Within r²SCAN, Sr2Ca8Mg [P4/mmm, tetragonal] is found to have a V/N of 45.0 Å3/atom. MoRhP2 [P6_3/mmc, hexagonal] was studied in r²SCAN, where its V/N equals 14.4 Å3/atom.